{"compound": "a (111) superlattice of perovskite SrTiO3 and CaZrO3", "system": "3 and 1 cation planes in turn, stress-free, space group R3, pseudocubic axes a ≤ b ≤ c", "method": "GGA-PBEsol", "remark": "not checked against measurements", "unit-cell dimension a [Å]": 3.932, "b [Å]": 3.932, "unit cell parameter c [Å]": 3.932, "unit-cell volume per formula unit (V/Z) [Å3]": 60.81, "average cation–anion–cation bond angle between linked octahedra [degrees]": 161.9, "largest deviation of α, β or γ from 90° [degrees]": 0.3}
{"compound": "Si (elemental silicon)", "system": "C at an interstitial site (C_i), defect charge +1, point group C2v", "method": "r²SCAN", "d(C–Si) (shortest bond at the defect, 64-site cell) [Å]": 1.766, "total magnetic moment (spin contribution) [μB]": 1}
{"compound": "methylated amorphous SiO2 (a model of SiOCH), with 2.8 Si-CH3 and 1.4 OH per nm²", "system": "reaction O-[C3H9Si]* + Ru(EtCp)2 → O-Ru(EtCp)* + [C3H9Si]EtCp (Ru(EtCp)2 = bis(ethylcyclopentadienyl)ruthenium) at a full inhibitor layer of (dimethylamino)trimethylsilane (bound by SiMe3(NMe2) + H* → SiC3H9* + C2H7N; 0.7 per nm²), 1.45 nm² cell, gas at 10 Pa", "method": "transition-state theory on ωB97M-V//r2SCAN+rVV10", "remark": "not checked against measurements; a higher saddle may lie on the way; from a constrained structure, not a true saddle; one patch of a glass that a learned potential made; the slab may have a lower form; with estimated vibrations", "log10 of the net rate per site in s⁻¹ at 150 °C, ignoring competing reactions": -39.5, "log10 of the net rate per site in s⁻¹ at 250 °C, ignoring competing reactions": -31.6, "log10 of the net rate per site in s⁻¹ at 350 °C, ignoring competing reactions": -26.6}
{"compound": "clean AlN(10-10) surface", "system": "Cl atom (bonded to Al of the surface) of reacted SiH2Cl2 (split into ClH2Si (on Al and N) and Cl (on Al)), at a coverage of 1.08/nm²", "method": "r2SCAN ΔSCF on r2SCAN+rVV10 geometries", "remark": "its lab check passed, but had no case like this; other products may be lower", "Cl 2p3/2 core-electron binding energy (CEBE) from the adsorbate-free substrate's vacuum level on a scale anchored to one measured line [eV]": 204.19}
{"compound": "GaAs (gallium monoarsenide)", "system": "Cr-for-Ga substitution (CrGa)", "method": "r2SCAN with HSE06 band edges", "remark": "such peaks were too low in GaN; this method missed its lab check on levels", "photoluminescence peak energy for radiative recombination of a valence-band hole with the defect in charge state -1 [eV]": 0.69}
{"compound": "freestanding (100)-oriented antipolar Pbca ZrO2 thin film with a thickness of 6 cation layers", "system": "planes indexed in a 10.1 × 5.3 × 5.1 Å lattice, strained by +3% along both in-plane axes, bare surfaces", "method": "r2SCAN+rVV10", "remark": "the same calculation in HSE06 missed its lab check; it may have no barrier to the lower form; only metastable; the k-mesh can miss a band edge", "bulk-referenced ionization potential (average of the two surfaces) [eV]": 7.92}
{"compound": "aqueous conversion of [Fe(SO3)(H2O)5]⁺ (octahedral, sextet, ligand bound by 1 O) to [Fe(HSO3)(OH)(H2O)4]⁺ (octahedral, sextet, ligand bound by 1 O, protonated at O)", "system": "balanced by liquid water; ligand, in any protonation state: sulfite", "method": "ωB97M-V/SMD//B3LYP-D4 with no outer waters", "remark": "not checked against measurements", "ΔG°(25 °C) [kJ/mol]": 4.5}
{"compound": "gas-phase dissociative ionization e⁻ + SiHMeCl2 → SiMeCl2⁺ + H + 2 e⁻", "method": "ωB97M-V//ωB97X-D3(BJ)", "remark": "not checked against measurements", "0 K thermochemical threshold energy [eV]": 11.09}
{"compound": "Ti in place of one Cu atom 3.5 Å below the Al-terminated θ-CuAl2(001) surface", "method": "RPBE on rescaled rev-vdW-DF2 geometries", "remark": "the same calculation in rev-vdW-DF2 missed its lab check on pure metals", "substitution energy of Ti for Cu relative to bulk Ti and bulk Cu [eV]": 1.20}
{"compound": "the gas-phase dissociative ionization e⁻ + AlH(PH3) → Al(PH3)⁺ + H + 2 e⁻", "method": "CCSD(T)//ωB97X-D3(BJ)", "remark": "not checked against measurements", "0 K thermochemical threshold energy [eV]": 8.41}
{"compound": "CHCHCCH adsorbed at the (011) face of IrSi with Si termination (axis convention b < a < c)", "method": "RPBE//rev-vdW-DF2", "remark": "the same calculation in rev-vdW-DF2 missed its lab check", "formation energy with CH4(g) and H2(g) as reference states [eV]": 5.80}
{"compound": "second transition state in the aqueous cleavage of the Si-O bond of SiF2-O in the ring SiF2O(SiH2O)3 (a cluster model of SiO2) by OH⁻", "system": "3 further explicit waters, etchant at 1 mol/L, associative path; at this point: Si-O breaks", "method": "B3LYP-D4/C-PCM", "length of the Si–O bond to the leaving group [Å]": 2.564, "absolute value of the imaginary frequency [cm^-1]": 82}